First-principles data

## a free-standing (110) film of 8 cation layers cut from cubic (fluorite, Fm-3m) CeO2, with 2 HCl taken up on each face per 42 Å² cell
PBEsol on r²SCAN+rVV10 geometries results
remark: not checked against measurements
surface energy (mean of both faces, relative to the crystal and free HCl at 0 K): -0.01 J/m²
energy relative to the bulk cubic (fluorite, Fm-3m) phase and free HCl at 0 K: -5.0 meV per cation
energy change from the bare film (per HCl taken up, negative if favorable): -1.520 eV

## zinc-blende AsGa, Se replacing As paired with a H interstitial defect (Se_As–H_i), charge +1, spin 1/2, about C3v symmetry, nucleus: Se with 1 H at 1.76 Å and 3 Ga at 2.52 to 2.53 Å, part of the defect and with the most spin
hybrid DFT (HSE06) results
remark: this charge is never the stable one; the isotropic part lacks core polarization; in a test radical the isotropic part was over 25% off the all-electron value
isotropic ⁷⁷Se hyperfine coupling a: 320 MHz
axial ⁷⁷Se hyperfine coupling b (A∥ = a + 2b): 203 MHz

## the first transition state in the aqueous cleavage of the Ga-P bond of Ga(OH)2(H2O)-PH2 (a cluster model of GaP) by H3PO4, no further explicit waters, etchant at 1 mol/L, a path on which the metal first binds the new group; at this point: Ga-O forms and H transfer
ωB97M-V/SMD//B3LYP-D4 results
Ga-P Wiberg bond order (bond to the leaving group): 0.96
intrinsic atomic orbital charge on the central Ga: 1.06 e
intrinsic atomic orbital charge on the leaving P: -0.20 e
Ga-O Wiberg bond order (forming bond): 0.31

## adsorbate-free GaSb(110), etch step *GaBr + HBr(g) → *GaBr-Br + H (on 1 Sb), where Br is shared with Ga (HBr splitting its H-Br bond; once the site has reacted with 1 HBr), simulation cell of 1.58 nm²
r²SCAN+rVV10 results
remark: the molecule first splits at other atoms; the saddle covers only a later part of the step; charges from the smooth valence density
total Bader charge of the atoms that came from the gas (at the transition state): -0.84 e

## β-Si3N4(0001) with a mixed termination of 6.0 NH2 nm⁻² and 6.0 NH nm⁻², etch step (*N)2(*NH)SiBr + H2O(g) → (*N)2(*NH)Si(OH) + HBr(g) (H2O replacing Br), simulation cell of 1.50 nm²
RPBE//r²SCAN+rVV10 results
remark: r2SCAN+rVV10 missed its lab check on barriers; the saddle may be that of another motion
activation barrier (from the adsorbed state): 1.16 eV
transition-state energy (relative to the separated reactants): 1.12 eV
reverse barrier (from the adsorbed products): 1.25 eV

## monoclinic HfO2(001) surface after amination, with 3.8 bridging NH2 per nm² and 3.8 bridging OH per nm², band of the wag of NH2 bonded to two Hf (mixed with the twist of NH2 bonded to two Hf; 2 modes per cell) at the reacting site before the step N-H* + MoO2Cl2 → N-MoO2Cl* + HCl, in-plane cell area of 1.1 nm²
r²SCAN+rVV10 results
remark: such values missed their lab check in r2SCAN+rVV10
harmonic wavenumber of the band's lowest mode: 728 cm-1
harmonic wavenumber of the band's highest mode: 732 cm-1

## slab of hexagonal wurtzite Ga0.67Sc0.33N(0001) in contact on both sides with the W-terminated surface of short-circuited WN(0001) electrodes, 8-cation-plane film, minority cations ordered in zigzag chains, NiAs-prototype WN strained to the film's in-plane lattice, single domain
r²SCAN+rVV10 results
remark: not checked against measurements
mean out-of-plane polar cation-anion offset in the bulk: 0.58 Å

## non-crystalline In-Ga oxide of metal composition In:Ga = 2:1, Ga atom (bonded to 5 O; 3.73 Å from the defect) at interstitial H (charge -1; as a hydroxyl; nearest metals Ga at 2.5 Å, In at 2.6 Å, In at 2.7 Å, Ga at 2.8 Å and In at 3.5 Å)
HSE06 on r²SCAN geometries results
remark: such values missed their lab check; a learned potential made the glass; it may ionize in a larger cell; metals trap two of the electrons, and in HSE06 such forms are almost never as stable as charge +1; the sign means little, as η is near 1
quadrupole coupling C_Q of ⁷¹Ga: -10.5 MHz

## Sc in place of one Rh atom 5.2 Å below the Rh(110) surface
rev-vdW-DF2 results
remark: run without spin, though it may be magnetic
height of Sc above the clean surface's top atoms: -5.26 Å
displacement of Sc from the lattice site: 0.03 Å
distance from Sc to the nearest Rh: 2.66 Å
Bader charge of Sc: 1.43 e
largest displacement of a host atom: 0.08 Å

## MoI on Si-precovered (11.8 nm⁻²), Si-terminated Mo3Si(110), in-plane cell area 1.35 nm²
rev-vdW-DF2 results
remark: this method missed its lab check on clean surfaces; the surface itself rearranges
formation energy (against Mo(s), HI(g) and H2(g)): -1.48 eV
change in adsorption energy from the clean surface (positive if weaker): -0.51 eV

## HfN (Fm-3m, no. 225), freestanding (100) thin film (t = 1.35 nm), conduction along [011] at 300 K, 6 atomic planes thick
PBEsol + non-self-consistent spin-orbit coupling on rescaled r²SCAN geometries results
remark: not checked against measurements
ballistic conductance per width: 15.6 G₀/nm
ballistic conductance per cross-sectional area: 0.895 ×10¹⁵ S/m²
ratio to the bulk's ballistic conductance per area: 0.781
ratio to the bulk's conductivity (at the same constant relaxation time): 0.729

## addition of H⁺ and Br⁻ to neutral [NbO(OH)3(H2O)2] in water to form [NbOBr(OH)2(H2O)2] with elimination of H2O
ωB97M-V/SMD//B3LYP-D4 with 12 explicit outer waters results
remark: not checked against measurements, and ωB97M-V/SMD's mean absolute error on binding constants is 2.5 log units
log10 of the equilibrium constant at 25 °C: -0.7
standard Gibbs energy of reaction at 25 °C: 3.7 kJ/mol

## H interstitial in amorphous Sn-Zn-O (Sn:Zn = 1:2), site-averaged, Fermi level at the conduction band minimum (n-type limit), ½H2 reference
DFT (r2SCAN) results
remark: a learned potential made the glass; not checked against measurements
formation energy (charge +1): -0.89 eV

## threefold-coordinated Si atom bonded to one Ge, one O and one Si near the interface of SiO2 with Si0.5Ge0.5(001) pseudomorphically strained to Si, 0.7 Å into the Si0.5Ge0.5 from interface 2, total charge 0, reaction: Si-H + H′2 → Si-H′ + HH′
r²SCAN+rVV10 results
remark: one path at one site in one model; the reactants have a lower arrangement; the products have a lower arrangement; the same calculation in HSE06 missed its lab check
reaction energy (final less initial state): 0.20 eV

## MoCl4 adsorbed on Mo(110) precovered with 10.7 CO per nm², 1.12 nm² cell
r²SCAN+rVV10//rev-vdW-DF2 results
remark: the same calculation in rev-vdW-DF2 missed its lab check on clean surfaces; it may split as it lands; a ligand has nearly left the adsorbed molecule
adsorption energy (negative if bound): -1.03 eV

## amorphous 1:3:2 indium-gallium-zinc oxide, O atom (of a hydroxyl; neighbours Ga at 1.83 Å (which has 4 O), Zn at 1.92 Å (4 O); H at 0.981 Å; 0.98 Å from the defect) at interstitial H (charge +1; as a hydroxyl; nearest metals Ga at 2.4 Å, Zn at 2.6 Å, Ga at 2.7 Å, Ga at 2.9 Å and Zn at 3.0 Å)
DFT (r2SCAN) results
remark: such values missed their lab check; a learned potential made the glass
quadrupole coupling C_Q of ¹⁷O: 6.84 MHz
field-gradient asymmetry η: 0.79

## the aqueous cleavage of the Si-N bond of Si(NH2)(OH)2-N(SiH3)2 (a cluster model of silicon nitride) by HF with H3PO4, 3 further explicit waters, etchant at 1 mol/L, its parts already together, associative path
PBE0-D3(BJ)/SMD//B3LYP-D4 results
remark: this method missed its lab check
Gibbs energy of the reactant complex relative to the separated reactants (25 °C): -23.8 kJ/mol
Gibbs energy of the first transition state relative to the separated reactants (Si-F forms and H transfer, 25 °C): -0.7 kJ/mol
Gibbs energy of the first intermediate relative to the separated reactants (adduct, 25 °C): -30.2 kJ/mol
Gibbs energy of the second transition state relative to the separated reactants (H transfer, 25 °C): -20.2 kJ/mol
Gibbs energy of the second intermediate relative to the separated reactants (adduct, 25 °C): -22.7 kJ/mol
Gibbs energy of the third transition state relative to the separated reactants (Si-N breaks, 25 °C): -5.7 kJ/mol

## otherwise clean Ge0.875Sn0.125(001)-2×1 with its in-plane lattice constant fixed to that of Ge (strain −1.9%), reaction Cl* + H* → HCl(g) (recombinative desorption) at neighbouring atoms of two dimers in one row (Ge-Cl and Ge-H), A = 2.56 nm² per surface cell
HSE06-D3(BJ)//r²SCAN+rVV10 results
remark: r2SCAN+rVV10 missed its lab check on barriers; a state with two lone dangling bonds may have a lower, spin-polarized form; one random arrangement of the alloy; the saddle may be that of another motion
activation barrier: 1.41 eV
overall barrier (largest rise from any state to a later one, desorption included): 1.72 eV

## NH2 adlayer on Al-terminated D0_23 ZrAl3(110), in-plane cell area 1.47 nm²
RPBE//rev-vdW-DF2 results
remark: not checked against measurements; the surface itself rearranges; lies above a mixture of thinner and denser layers in rev-vdW-DF2
mean formation energy per adsorbate (8.2 per nm², against NH3(g) and H2(g)): -0.41 eV

## Cu (Fm-3m, no. 225), Ge solute atom at the (100) surface, (9 -1 1) vicinal slab, no reconstruction, steps ∥ [011], terraces 11.4 Å across, 1 Ge/7.6 Å of step, Ge-for-Cu substitution at the step edge
DFT (PBEsol) results
height above the unrelaxed step edge: 0.00 Å
offset from the unrelaxed step edge towards the lower terrace: 0.00 Å
shortest Ge-Cu distance: 2.50 Å

## Si(CH3)(OH)2–OSiH3 + OH⁻(aq) (Si–O cleavage, low-k SiCOH cluster model), 6 extra explicit H2O, [etchant] = 1 M, associative pathway
PBE0-D3(BJ)/SMD//B3LYP-D4 results
remark: this method missed its lab check
Gibbs energy of the reactant complex relative to the separated reactants (25 °C): -19.6 kJ/mol
Gibbs energy of the first transition state relative to the separated reactants (Si-O forms, 25 °C): 47.5 kJ/mol
Gibbs energy of the intermediate relative to the separated reactants (adduct, 25 °C): 29.5 kJ/mol
Gibbs energy of the second transition state relative to the separated reactants (Si-O breaks, 25 °C): 41.5 kJ/mol
Gibbs energy of the product complex relative to the separated reactants (25 °C): -21.4 kJ/mol

## non-crystalline In-Zn oxide of metal composition In:Zn = 1:2, Zn atom (neighbours O at 1.93, 1.96, 1.97 and 2.05 Å; nearest metal Zn at 3.08 Å; 2.43 Å from the defect) at interstitial H (charge +1; as a hydroxyl; nearest metals Zn at 2.4 Å, Zn at 2.5 Å, Zn at 2.6 Å, Zn at 2.7 Å and In at 2.7 Å)
LAK ΔSCF on r²SCAN geometries results
remark: not checked against measurements; a learned potential made the glass; without the cell's charged background, about 0.2 eV higher per unit of positive charge
core-level Zn 2p binding-energy shift (relative to its element's mean in the defect-free film): 0.16 eV

## α-phase Ga2O3 (space group R-3c) with 6.25% of the Ga atoms replaced by Ge (2.6×10²¹ cm⁻³), neutral dopants in a periodic supercell, undoped r2SCAN lattice parameters, without SOC
DFT (r2SCAN) results
remark: not checked against measurements
band velocity relative to the undoped band's (corrected for the array's band folding, at the Fermi surface): 0.99
spectral weight kept by the unfolded band (at the Fermi surface): 84 %
share of the band on Ge (at the Fermi surface): 14 %
share of the band on the replaced atom before doping (at the Fermi surface): 3.2 %

## cubic AsB, Fe replacing B (Fe_B), spin-polarized, total moment 5 μB at charge state 0 and 4 μB at charge state -1
hybrid DFT (HSE06) results
remark: the spin is unsure; such values missed their lab check
emission width at 0 K (electron capture at charge 0): 0.09 eV
emission width at 0 K (hole capture at charge -1): 0.09 eV